Computed values

orthorhombic TaWMo2As4 (Amm2), same cell size and shape as TaWMo2P4 by PBEsol => D(E) averaged from about 0.2 eV below to about 0.2 eV above EF 0.363 states/eV per atom